Simulation summary

| crystal | symmetry | system | theory | remark | result |
|---|---|---|---|---|---|
| amorphous Ga-Zn oxide (Ga:Zn = 5:1) | - | Ga atom (bonded to 4 O at 1.80 to 1.90 Å), defect-free, quenched sample 4 | HSE06 on r2SCAN geometries | such values missed their lab check; a learned potential made the glass | quadrupole coupling C_Q of ⁷¹Ga -31.8 MHz |
| amorphous 3:2:1 indium-gallium-zinc oxide | - | O atom (neighbours Zn at 2.01 Å (which has 5 O), In at 2.11 Å (5 O), In at 2.17 Å (6 O), In at 2.26 Å (6 O)), quenched structure 6, no defects, broadening of 1 eV, energy axis shifted so the ZnO peak matches experiment | r2SCAN with a full core hole | not checked against measurements; a learned potential made the glass | peak cross-section of the O K-edge absorption (1st of 3 peaks) 0.72 Mb; peak cross-section of the O K-edge absorption (2nd of 3 peaks) 0.92 Mb; peak cross-section of the O K-edge absorption (3rd of 3 peaks) 0.43 Mb |
| wurtzite gallium nitride | - | Zn_Ga-Al_Ga associate, charge -1, atom: N with 1 Al at 1.85 Å, 2 Ga at 1.91 to 1.92 Å and 1 Zn at 2.03 Å, 1.9 Å from the defect | PBEsol ΔSCF on r2SCAN geometries | such values missed their lab check | core-level N 1s binding-energy shift (relative to the perfect crystal) -0.96 eV |
| monoclinic zirconium dioxide | - | Al_Zr-Al_Zr associate, minimum-energy configuration at every charge state | DFT-HSE06 | not checked against measurements | lowest principal value of the elastic dipole (positive if it expands the crystal) (charge 0) -27.9 eV; middle principal value of the elastic dipole (positive if it expands the crystal) (charge 0) -12.2 eV; highest principal value of the elastic dipole (positive if it expands the crystal) (charge 0) -1.0 eV |
| alpha-quartz silica | - | P_Si-Mg_Si associate, minimum-energy configuration at every charge state | DFT-HSE06 | the supercell may bias an open shell's anisotropy; its two charges lie on unlike sites or axes; not checked against measurements | transition level above the valence band top at a hydrostatic volume change of -1.5% (0/-1) 2.187 eV; transition level above the valence band top at a hydrostatic volume change of +1.5% (0/-1) 2.180 eV; transition level above the valence band top at -2% biaxial strain in the (001) plane (0/-1) 2.208 eV; transition level above the valence band top at +2% biaxial strain in the (001) plane (0/-1) 2.145 eV; transition level above the valence band top at -1% strain under uniaxial stress along [100] in the most favourable orientation (0/-1) 2.185 eV; transition level above the valence band top at +1% strain under uniaxial stress along [100] in the most favourable orientation (0/-1) 2.163 eV |
| SiHCl2 adsorbed on Si-terminated CoSi2(111) with 3.4 EtCp groups per nm² adsorbed beforehand | - | supercell area of 1.49 nm² | rev-vdW-DF2 | the layer has a lower arrangement that the search missed | shortest bond from adsorbate Si to surface Co 2.27 Å; shortest bond from adsorbate Si to surface Si 2.70 Å; longest Cl-Si bond length within the adsorbate 2.17 Å; Si-H bond length within the adsorbate 1.49 Å |
| the reaction Cu(P(CH3)3)(Cp)* → Cu(cyclo[CCHCHCHCH])(P(CH3)3)* + H* on Al-terminated θ-CuAl2(001) precovered with 2.7 CH3CH(CH2)CH3 per nm² | - | 1.83 nm² cell | harmonic transition-state theory on r2SCAN+rVV10//rev-vdW-DF2 | the same calculation in rev-vdW-DF2 missed its lab check on clean surfaces' barriers; the surface itself rearranges; a bond is so stretched that an adsorbate may be little more than its pieces; the layer rearranges into a higher form than its reference, and a lower one may exist; the barrier may be far too high, as the path may not begin at the reactant's lowest pose; the search may have missed a lower arrangement of the layer; may be too fast, as any rise to the separated fragments isn't counted | log10 of the forward rate constant in s⁻¹ (200 °C) 5.8; log10 of the forward rate constant in s⁻¹ (300 °C) 7.4; log10 of the forward rate constant in s⁻¹ (400 °C) 8.6 |
| first intermediate of hydrolysis of the Si-O bond of the SiO2 cluster model SiF3-OSi(OH)3 in water | - | 2 further explicit waters, in pure water, associative path; at this point: adduct | B3LYP-D4/C-PCM | - | Si-O distance (bond to the leaving group) 1.623 Å |
| Ru(OH)* → RuO* + H* on Al/Ru-terminated RuAl(110) | - | - | rev-vdW-DF2 | this method puts whole depositions too far uphill | reaction energy (each species adsorbed separately) -0.03 eV |
| clean InSb (110) | - | neutral S atom on Sb's site, 1.80 nm² supercell | r2SCAN+rVV10 | - | mean length of the S atom's bonds to the host (in the top atomic layer) 2.60 Å; mean length of the S atom's bonds to the host (in the second atomic layer) 2.69 Å; mean length of the S atom's bonds to the host (in the third atomic layer) 2.70 Å; mean length of the S atom's bonds to the host (in the fourth atomic layer) 2.69 Å; mean length of the S atom's bonds to the host (in the sixth atomic layer) 2.69 Å |
| chd adsorbed on Rh(111) precovered with 1.9 (Cp) per nm² | - | 1.57 nm² cell, chd: 1,3-cyclohexadiene | r2SCAN+rVV10//rev-vdW-DF2 | the same calculation in rev-vdW-DF2 missed its lab check on clean surfaces; the slab's lower magnetic state isn't used; the clean surface's cell may differ in width | change in adsorption energy from the clean surface (positive if weaker) 0.26 eV |
| bare Cu(110) | - | ordered monolayer of the thiol C18H38S (R-SH → RS* + ½ H2, R = octadecyl), 5.58 molecules per nm², 1 per cell | BEEF-vdW on rev-vdW-DF2 geometries | this kind of calculation missed its lab check; without the metal adatoms that real thiolates bind; such changes were mostly too negative; a thicker slab binds a little more weakly | change in work function on coating -0.80 eV |
| step HCl* → Cl* + H* on the Si-terminated IrSi(011) surface, axes b < a < c, with a F precoverage of 12.7 nm⁻² | - | supercell area of 1.57 nm² | optB88-vdW//rev-vdW-DF2 | the same calculation in rev-vdW-DF2 missed its lab check on clean surfaces' barriers; the layer has a lower arrangement that the search missed; the surface itself rearranges; counts from the reactant's rearranged layer; the search may have missed a lower arrangement of the layer; may include a further rebuilding of the surface; the layer is metastable; only an estimate, as no saddle converged | energy of the transition state less that on the clean surface, both relative to the gas 0.25 eV |
| Ti2AlC | P63/mmc | vacancy-mediated Sc diffusion, replacing aluminum, with an aluminum-site vacancy as its partner | PBEsol on r2SCAN geometries | not checked against measurements; a structure wasn't relaxed in its final electronic state; activation energies built on it missed their lab check | migration barrier (within the (001) plane) 0.99 eV; top of the highest hop in which the guest moves (above the lowest guest-vacancy pair) 0.70 eV |
| bare Ru(0001) | - | C atom (bonded to H, 2 C and Mo, and to Ru of the surface; C-C 1.43 Å, C-Mo 2.38 Å, C-surface Ru 2.49 Å) of intact adsorbed Mo(C6H6)2, coverage 0.99 per nm² | r2SCAN ΔSCF on r2SCAN+rVV10 geometries | its lab check passed, but had no case like this; partly dissociated, with a bond stretched by over 18%; at best metastable, as a reacted form is lower | core-level C 1s binding energy (from the Fermi level, calibrated to one measured line) 284.62 eV |
| reactant complex of the gas-phase oxidative addition Ir(hfac)(CO) + CH3CH2I → Ir(C2H5)(hfac)I(CO) | - | singlet; hfac: hexafluoroacetylacetonate | ωB97X-D3(BJ) | - | entropy at 298 K and 1 bar relative to the separated reactants -165.5 J/(mol K); total Hirshfeld charge on the first reactant's atoms -0.31 e |
| CH3NH2* → CH3NH* + H* on Si/Ti-terminated Ti5Si3(0001) | - | - | harmonic transition-state theory on rev-vdW-DF2 | this method missed its lab check on barriers; the program warned about an electronic state | log10 of the forward rate constant in s⁻¹ (200 °C) 7.3; log10 of the forward rate constant in s⁻¹ (300 °C) 8.2; log10 of the forward rate constant in s⁻¹ (400 °C) 8.9; log10 of the backward rate constant in s⁻¹ (300 °C, per site at unit coverages) -8.0; log10 of the reaction probability per collision from the gas (300 °C) 0.0 |
| Ga vacancy near the SiO2 interface on both polar faces of GaN | - | 0.6 Å into the GaN from interface 1 (Ga-face (0001) GaN against SiO2), site bonded to 3 N + 1 O | HISS | one site in one model; a nearby site is lower; a lower state of another sort isn't counted; includes a wider rearrangement of the stack; the same calculation in HSE06 missed its lab check | transition level above valence band of GaN (-2/-3) 3.48 eV |
| O vacancy with added N near the Al2SiO5/GaN(0001) interface | - | interface 1 between GaN (Ga face, (0001)) and amorphous Al2SiO5, 0.8 Å into the Al2SiO5 | DFT-HSE06 | one site in one model; one charge is only metastable; the glass itself may hold the carrier; this method missed its lab check | transition level above valence band of GaN (+3/+2) -0.22 eV |
| amorphous 1:3:6 indium-gallium-zinc oxide | - | Zn atom (with a share of the trapped electrons; neighbours O at 1.96, 2.02 and 2.03 Å; nearest metal Zn at 2.40 Å; 1.83 Å from the defect) at an O vacancy holding one H (charge -1; as H on metal; the missing O was bonded to 4 Zn; nearest metals Zn at 1.6 Å, Zn at 1.8 Å, Zn at 1.8 Å, Zn at 2.3 Å and Zn at 3.1 Å) | HSE06 ΔSCF on r2SCAN geometries | not checked against measurements; a learned potential made the glass; metals trap two of the electrons, and in HSE06 such forms are almost never as stable as charge +1; without the cell's charged background, about 0.2 eV higher per unit of positive charge | core-level Zn 2p binding-energy shift (relative to its element's mean in the defect-free film) -0.42 eV |
| HZO | Pc | point defect Va_Hf, spin magnetic moments of 1 and 0 μB in charge states -3 and -4, respectively | HISS | one charge is never the lowest (negative U); such values missed their lab check | vertical emission energy if radiative (electron capture at charge -3) 2.33 eV; vertical photoionization energy (electron release from charge -4) 5.90 eV |
| an In vacancy near the interface of HfO2 on In-terminated InAs(001) | - | 0.2 Å into the InAs from interface 2, the lower cation-terminated (001) face of InAs against HfO2, at a site bonded to 2 As + 3 O, Fermi level at the VBM of InAs, against tetragonal In | DFT-HSE06 | one site in one model; includes a wider rearrangement of the stack; the carrier is trapped on other atoms nearby; the defect moves or rebonds away from this site; not converged with the cell's size; a hybrid's energy for a metal is a doubtful reference; not checked against measurements | formation energy (charge 0) 2.79 eV |
| gaseous SbOCl | - | name: chlorooxoantimony | G0W0@ωB97X-D3(BJ)//ωB97X-D3(BJ) | - | binding energy of occupied level 1 (counted from the highest, with levels of like energy grouped) 10.5 eV |
| Cu3Sn | Pmmn | decohesion between adjacent (011) planes, D0a, axes b < c < a, Cu/Cu terminated cleavage, interplanar distance at the cut 0.61 Å | DFT-r2SCAN | - | traction (at a rigid opening of 1.05 Å) 13.6 GPa; traction (at a rigid opening of 1.4 Å) 10.3 GPa; traction (at a rigid opening of 1.9 Å) 6.04 GPa; traction (at a rigid opening of 2.6 Å) 2.80 GPa; traction (at a rigid opening of 3.6 Å) 0.68 GPa |
| magnesium oxide | Fm-3m | vanadium dopant on a Mg site, charge state +1, 2 unpaired electrons, free-carrier scattering neglected | PBEsol (partly with r2SCAN force constants) + T-matrix and Boltzmann transport | the same calculation in r2SCAN missed its lab check on dopants that give free carriers; the defect's scattering is probably a little low; leaves out scattering by the defect's spin or reorientation; sensitive to a small gap between the defect's levels | threshold defect concentration (lowering the lattice thermal conductivity at 300 K by 10%) 7.7e+19 cm⁻³ |
| amorphous-phase InGaZnO4 | - | In atom (neighbours O at 2.09, 2.15, 2.17, 2.17 and 2.20 Å; nearest metal Ga at 2.93 Å; 2.76 Å from the defect) at an O vacancy with one H 2.5 Å away (charge 0; as H on metal; the missing O was bonded to 2 In and 2 Zn; the metals nearest to the vacant site are In at 2.3 Å, Zn at 2.4 Å, Zn at 2.4 Å, In at 2.8 Å and Zn at 2.9 Å) | HSE06 on r2SCAN geometries | a learned potential made the glass; it may ionize in a larger cell; this form is never the stable one in HSE06 | net s spin on the atom (in its PAW sphere) 0.008 electrons; net p spin on the atom (in its PAW sphere) 0.002 electrons; net d spin on the atom (in its PAW sphere) 0.000 electrons |
| interstitial H atom close to the interface of amorphous SiO2 with single-layer MoS2 | - | 7.7 Å inside a-SiO2 from interface 2, coordinated by 1 O (q = +1) or 1 Si (q = -1) | r2SCAN+rVV10 | one site in one model; one charge is only metastable; the same calculation in HSE06 missed its lab check | transition level above valence band of monolayer MoS2 (+1/0) 2.36 eV |
| rhombohedral yttrium oxyfluoride | R-3m | point defect K_i | DD-RSH-CAM | this charge state isn't settled | distance from the K atom to its nearest neighbour, F (charge +1) 2.35 Å; distance from the K atom to its nearest neighbour, F (charge -2) 2.35 Å; distance from the K atom to its nearest neighbour, F (charge -3) 2.34 Å |
| beta-gallium(III) oxide | C2/m | point defect Se_O, charge +1, spin 1/2, on the O site with 3 Ga at a mean 1.91 Å, about C1 symmetry, nucleus: O with 3 Ga at 1.88 to 2.03 Å, 2.56 Å from the atom with the most spin | DFT-HSE06 | this charge is never the stable one | net p spin on the atom (in its PAW sphere) 0.184 electrons |
| Ni3Sn4 | C2/m | - | RPBE | not checked against measurements | squared Drude plasma energy (xx, along a) 17.0 eV²; squared Drude plasma energy (yy, along b) 29.5 eV²; squared Drude plasma energy (zz) 18.2 eV² |
| cubic Y2O3 | Ia-3 | Ca on Y's site next to N on O's site, charge +1, spin 1/2, on the Y site with 6 O at a mean 2.28 Å, about C1 symmetry, nucleus: Y with 5 O at 2.21 to 2.33 Å and 1 N at 2.61 Å, 2.61 Å from the atom with the most spin | PBEsol on HSE06 geometries | - | net spin on the atom (in its Voronoi cell) 0.018 electrons |
| zircon-type ZrSiO4 | - | point defect Y_Zr, charge +1, spin 1, about C1 symmetry, nucleus: Zr with 8 O at 2.06 to 2.31 Å, 7.08 Å from the atom with the most spin | PBEsol on HSE06 geometries | - | quadrupole coupling eQVzz/h of ⁹¹Zr -23.9 MHz; net spin on the atom (in its Voronoi cell) -0.010 electrons |